Simulation summary

## InSb (indium(III) antimonide), neutral point defect O_i, 32 atoms per supercell
DFT-PBE results
calculated E_LUMO − E_HOMO: 0.000 eV

## MnSbS3 (space group No. 148), neutral point defect S_Sb, 30 atoms per supercell
r2SCAN+rVV10 results
calculated E_LUMO − E_HOMO: 0.000 eV

## In4TeSe2S (space group P3m1), P substituting for Se (site 2 of 2), 25% P
DFT (LDA) results
calculated E_LUMO − E_HOMO: 0.000 eV

## Cd3Hg3SSe5 (space group No. 156), point defect Te_Se (site 3 of 5), substituted fraction x = 1/15
DFT-r2SCAN results
calculated E_LUMO − E_HOMO: 0.087 eV